Computed values

When the ligand transfer O* + SiF4 → O-SiF3* + F*, which hands F to a top Si atom (originally bonded to 4 O) on amorphous SiO<sub>2</sub> with 1.4 free OH per nm² (1.45 nm² cell) is calculated with ωB97M-V//r²SCAN+rVV10 with a CCSD(T) cluster correction (remark: not checked against measurements; one patch of a glass that a learned potential made; the site is in a strained three-membered ring; the surface is metastable, as it has a lower form), the activation barrier (from the adsorbed state) is 1.16 eV, the transition-state energy (relative to the separated reactants) is 0.68 eV, the reverse barrier is 2.52 eV and the overall barrier (largest rise from any state to a later one) is 1.16 eV.